{"formula": "amorphous Si3N4 with one added Ti atom", "case": "total charge +4, E_F halfway between the band edges, sample mean over cells with the metal at each cell's lowest-energy site", "xc": "PBEsol on r²SCAN geometries", "remark": "not checked against measurements; a learned potential made the glass; the guest binds to a flaw of the glass in some cells", "solution energy (against bulk Ti) [eV]": 2.66, "solution energy (against a free Ti atom) [eV]": -3.17}
{"formula": "amorphous oxide of In and Ga in the atomic ratio 1:2", "case": "In atom (bonded to 6 O; 3.93 Å from the defect) at an O vacancy (charge 0; the missing O was bonded to 3 Ga; nearest metals Ga at 1.5 Å, In at 2.2 Å, Ga at 2.8 Å, Ga at 2.9 Å and Ga at 3.4 Å)", "xc": "LAK on r²SCAN geometries", "remark": "such values missed their lab check, which had only other elements; a learned potential made the glass; the sign means little, as η is near 1", "quadrupole coupling C_Q of ¹¹⁵In [MHz]": -139}
{"formula": "clean NiSi(010) (Pnma setting, b the shortest axis)", "case": "N atom (bonded to 2 C and Si, and to Si of the surface) of intact adsorbed SiH2(NEt2)2, θ = 0.44 nm⁻²", "xc": "RPBE ΔSCF on r²SCAN+rVV10 geometries", "remark": "its lab check passed, but had no case like this; the thin slab distorts; the surface is metastable, as it has a lower form", "core-level N 1s binding energy (from the Fermi level, calibrated to one measured line) [eV]": 399.64}
{"formula": "Zr solute at the Σ5(310)[001] STGB in fcc Al", "case": "solute on the Al site 3.0 Å away from the interface plane, boundary area of 1.01 nm² per solute atom", "xc": "DFT-r2SCAN", "remark": "this method missed its lab check; may depend on the cell's size", "segregation energy from a substitutional site in bulk Al (negative if bound) [eV]": -0.05}